Calculated properties

Compound, Space group, Method, Heat of formation [eV per atom]
Li2RuNbO6, R3, r2SCAN, -2.1